With r2SCAN+rVV10, we obtain for C8H8BrClO (P21/c) a number of 2p electrons per carbon atom in filled states of 2.8, a mean energy of the filled carbon 2p states measured from the valence band edge of -5.21 eV, a number of 1s electrons per hydrogen atom in filled states of 0.7, a mean energy of the filled hydrogen 1s states measured from the valence band edge of -6.02 eV, a number of 2p electrons per oxygen atom in filled states of 4.3 and a mean energy of the filled oxygen 2p states measured from the valence band edge of -4.88 eV.

Calculations on Zn2Ir (Cmcm) with r2SCAN meta-GGA yield a number of 5d electrons per iridium atom in filled states of 8.6, an occupied Ir 5d band centre relative to EF of -2.41 eV, a number of 3d electrons per zinc atom in filled states of 10 and an occupied Zn 3d band centre relative to EF of -7.25 eV.

With r2SCAN+rVV10, we obtain for ZrNa2Rb2Te4 (C222) a number of 4p electrons per rubidium atom in filled states of 6.0, a mean energy of the filled rubidium 4p states measured from the valence band edge of -11.42 eV, a number of 4d electrons per zirconium atom in filled states of 2.9, a number of 5s electrons per tellurium atom in filled states of 1.8, a mean energy of the filled tellurium 5s states measured from the valence band edge of -9.95 eV and a number of 5p electrons per tellurium atom in filled states of 4.9.

Calculations on IrNi3Ge2 (Pmc21) with r2SCAN meta-GGA yield a number of 4p electrons per germanium atom in filled states of 3.0 and an occupied Ge 4p band centre relative to EF of -4.92 eV.

With r2SCAN+U+rVV10, we obtain for ordered Rb0.5Li0.5FeCl4 (C2/m) a number of 4p electrons per rubidium atom in filled states of 6.0, a mean energy of the filled rubidium 4p states measured from the valence band edge of -8.61 eV, a number of 3d electrons per iron atom in filled states of 5.8, a mean energy of the filled iron 3d states measured from the valence band edge of -5.27 eV, a number of 3p electrons per chlorine atom in filled states of 5.6 and a mean energy of the filled chlorine 3p states measured from the valence band edge of -1.43 eV.

With r2SCAN+rVV10, we obtain for Bi2RhY (P4/nmm) a number of 6p electrons per bismuth atom in filled states of 3.3 and an occupied Bi 6p band centre relative to EF of -3.25 eV.

With r2SCAN meta-GGA, we obtain for FeAsSe (P21) a number of 3d electrons per iron atom in filled states of 7.0, a mean energy of the filled iron 3d states measured from the valence band edge of -1.36 eV, a number of 4s electrons per arsenic atom in filled states of 1.7, a mean energy of the filled arsenic 4s states measured from the valence band edge of -10.72 eV, a number of 4p electrons per arsenic atom in filled states of 3.4 and a mean energy of the filled arsenic 4p states measured from the valence band edge of -3.33 eV.

With r2SCAN meta-GGA, we obtain for Co2La4Ca (P-1) a number of 5d electrons per lanthanum atom in filled states of 2.4, an occupied La 5d band centre relative to EF of -1.49 eV, a number of 4f electrons per lanthanum atom in filled states of 0.2, an occupied La 4f band centre relative to EF of -1.40 eV, a number of 3d electrons per cobalt atom in filled states of 7.9 and an occupied Co 3d band centre relative to EF of -1.73 eV.

With r2SCAN+rVV10, we obtain for IrIn6Cl10 (P-1) a number of 5s electrons per indium atom in filled states of 1.1, an occupied In 5s band centre relative to EF of -4.66 eV, a number of 5p electrons per indium atom in filled states of 1.4, a number of 5d electrons per iridium atom in filled states of 8.2, an occupied Ir 5d band centre relative to EF of -1.66 eV and a number of 3p electrons per chlorine atom in filled states of 5.4.

With r2SCAN meta-GGA, we obtain for AuPd3Ba2Ge4 (P-4m2) a number of 5p electrons per barium atom in filled states of 6.0, an occupied Ba 5p band centre relative to EF of -13.22 eV, a number of 4d electrons per palladium atom in filled states of 9.3, an occupied Pd 4d band centre relative to EF of -3.23 eV, a number of 5d electrons per gold atom in filled states of 9.6 and an occupied Au 5d band centre relative to EF of -5.06 eV.

With r2SCAN+rVV10, we obtain for C16H14Cl3N3O (P-1) a number of 2p electrons per nitrogen atom in filled states of 3.3, a mean energy of the filled nitrogen 2p states measured from the valence band edge of -5.69 eV, a number of 3p electrons per chlorine atom in filled states of 5.3 and a mean energy of the filled chlorine 3p states measured from the valence band edge of -2.65 eV.

With r2SCAN meta-GGA, we obtain for GaAuZr4C2 (P-6m2) a number of 4p electrons per gallium atom in filled states of 2.2, an occupied Ga 4p band centre relative to EF of -1.82 eV, a number of 2p electrons per carbon atom in filled states of 3.3 and an occupied C 2p band centre relative to EF of -3.16 eV.

With r2SCAN meta-GGA, we obtain for RuErSi (Pnma) a number of 5d electrons per erbium atom in filled states of 2.1, an occupied Er 5d band centre relative to EF of -2.51 eV, a number of 4d electrons per ruthenium atom in filled states of 7.5, an occupied Ru 4d band centre relative to EF of -2.29 eV, a number of 3p electrons per silicon atom in filled states of 2.8 and an occupied Si 3p band centre relative to EF of -3.26 eV.

With r2SCAN+rVV10, we obtain for ordered CrSeBr0.5Cl0.5 (Pmm2) a number of 3p electrons per chlorine atom in filled states of 5.4 and a mean energy of the filled chlorine 3p states measured from the valence band edge of -3.37 eV.

With r2SCAN meta-GGA, we obtain for ordered W0.75Mo0.25 (P4/mmm) a number of 5d electrons per tungsten atom in filled states of 4.9, an occupied W 5d band centre relative to EF of -3.17 eV, a number of 4d electrons per molybdenum atom in filled states of 5.2 and an occupied Mo 4d band centre relative to EF of -3.12 eV.

With r2SCAN meta-GGA, we obtain for ScFeRuP2 (I-4m2) a number of 3p electrons per phosphorus atom in filled states of 3.5 and an occupied P 3p band centre relative to EF of -5.61 eV.

With r2SCAN+rVV10, we obtain for Rb2GeOTeSe (C2/m) a number of 2p electrons per oxygen atom in filled states of 5.0, a mean energy of the filled oxygen 2p states measured from the valence band edge of -3.64 eV, a number of 5s electrons per tellurium atom in filled states of 1.8, a mean energy of the filled tellurium 5s states measured from the valence band edge of -9.69 eV, a number of 5p electrons per tellurium atom in filled states of 4.7 and a mean energy of the filled tellurium 5p states measured from the valence band edge of -0.90 eV.

With r2SCAN meta-GGA, we obtain for ZrThN2Te (P21/m) a number of 2p electrons per nitrogen atom in filled states of 3.9, a mean energy of the filled nitrogen 2p states measured from the valence band edge of -3.09 eV, a number of 5s electrons per tellurium atom in filled states of 1.7, a mean energy of the filled tellurium 5s states measured from the valence band edge of -10.60 eV, a number of 5p electrons per tellurium atom in filled states of 4.6 and a mean energy of the filled tellurium 5p states measured from the valence band edge of -2.12 eV.

Calculations on Cs2MgHF3 (Immm) with r2SCAN meta-GGA yield a number of 5p electrons per cesium atom in filled states of 5.9, a mean energy of the filled cesium 5p states measured from the valence band edge of -7.11 eV, a number of 1s electrons per hydrogen atom in filled states of 1.7, a mean energy of the filled hydrogen 1s states measured from the valence band edge of -0.35 eV, a number of 2p electrons per fluorine atom in filled states of 5.8 and a mean energy of the filled fluorine 2p states measured from the valence band edge of -3.25 eV.

With r2SCAN meta-GGA, we obtain for DyAu2In (Fm-3m) a number of 5p electrons per indium atom in filled states of 2.4 and an occupied In 5p band centre relative to EF of -3.14 eV.

Calculations on Ruddlesden–Popper Ti3Gd2Na2O10 with r2SCAN meta-GGA yield a number of 5d electrons per gadolinium atom in filled states of 1.1, a mean energy of the filled gadolinium 5d states measured from the valence band edge of -3.01 eV, a number of 4f electrons per gadolinium atom in filled states of 7.1, a mean energy of the filled gadolinium 4f states measured from the valence band edge of -3.63 eV, a number of 3d electrons per titanium atom in filled states of 2.0 and a mean energy of the filled titanium 3d states measured from the valence band edge of -3.38 eV.

With r2SCAN+U, we obtain for Sn2FeBaF8 (P-1) a number of 5p electrons per barium atom in filled states of 5.9, a mean energy of the filled barium 5p states measured from the valence band edge of -12.11 eV, a number of 3d electrons per iron atom in filled states of 6.1, a mean energy of the filled iron 3d states measured from the valence band edge of -3.19 eV, a number of 5s electrons per tin atom in filled states of 1.7 and a mean energy of the filled tin 5s states measured from the valence band edge of -3.97 eV.

Calculations on AlMnYO5 (Pbam) with r2SCAN+U yield a number of 2p electrons per oxygen atom in filled states of 5.0 and a mean energy of the filled oxygen 2p states measured from the valence band edge of -2.48 eV.

Calculations on CrCuNaCl6 (C2) with r2SCAN+U yield a number of 3d electrons per copper atom in filled states of 9.3, a mean energy of the filled copper 3d states measured from the valence band edge of -3.49 eV, a number of 3d electrons per chromium atom in filled states of 4.4, a mean energy of the filled chromium 3d states measured from the valence band edge of -2.23 eV, a number of 3p electrons per chlorine atom in filled states of 5.5 and a mean energy of the filled chlorine 3p states measured from the valence band edge of -2.08 eV.

Calculations on Rb3PrBi2Se6 (C2/m) with r2SCAN+rVV10 yield a number of 4p electrons per rubidium atom in filled states of 6.0, a mean energy of the filled rubidium 4p states measured from the valence band edge of -10.45 eV, a number of 5d electrons per praseodymium atom in filled states of 1.8, a number of 6s electrons per bismuth atom in filled states of 2.0, a mean energy of the filled bismuth 6s states measured from the valence band edge of -9.69 eV and a number of 6p electrons per bismuth atom in filled states of 2.2.

Calculations on Fe2Ni5Pt4 (C2/m) with r2SCAN meta-GGA yield a number of 3d electrons per iron atom in filled states of 6.5, an occupied Fe 3d band centre relative to EF of -3.62 eV, a number of 3d electrons per nickel atom in filled states of 8.8, an occupied Ni 3d band centre relative to EF of -2.12 eV, a number of 5d electrons per platinum atom in filled states of 9.0 and an occupied Pt 5d band centre relative to EF of -3.83 eV.

Calculations on Ga4Ir2Ba3 (C2/m) with r2SCAN meta-GGA yield a number of 4p electrons per gallium atom in filled states of 2.4 and an occupied Ga 4p band centre relative to EF of -2.15 eV.

Calculations on Zn2Cu2Ni (Cmmm) with r2SCAN meta-GGA yield a number of 3d electrons per nickel atom in filled states of 9.1, an occupied Ni 3d band centre relative to EF of -1.88 eV, a number of 3d electrons per copper atom in filled states of 9.8, an occupied Cu 3d band centre relative to EF of -3.17 eV, a number of 3d electrons per zinc atom in filled states of 10 and an occupied Zn 3d band centre relative to EF of -7.76 eV.

With r2SCAN meta-GGA, we obtain for Mg6Ni7Al16 (Fm-3m) a number of 3d electrons per nickel atom in filled states of 8.9, an occupied Ni 3d band centre relative to EF of -2.73 eV, a number of 3p electrons per aluminum atom in filled states of 2.6 and an occupied Al 3p band centre relative to EF of -4.25 eV.

With r2SCAN meta-GGA, we obtain for AgGdP4O12 (P21/c) a number of 4d electrons per silver atom in filled states of 10, a mean energy of the filled silver 4d states measured from the valence band edge of -0.76 eV, a number of 5d electrons per gadolinium atom in filled states of 1.1, a mean energy of the filled gadolinium 5d states measured from the valence band edge of -4.73 eV, a number of 4f electrons per gadolinium atom in filled states of 7.0 and a mean energy of the filled gadolinium 4f states measured from the valence band edge of -3.22 eV.

Calculations on AuPd3La2 (Fmmm) with r2SCAN meta-GGA yield a number of 5d electrons per gold atom in filled states of 9.6 and an occupied Au 5d band centre relative to EF of -4.89 eV.

With r2SCAN meta-GGA, we obtain for CuInSn4 (C2/c) a number of 5s electrons per tin atom in filled states of 1.7, an occupied Sn 5s band centre relative to EF of -6.71 eV, a number of 5p electrons per tin atom in filled states of 2.4 and an occupied Sn 5p band centre relative to EF of -3.36 eV.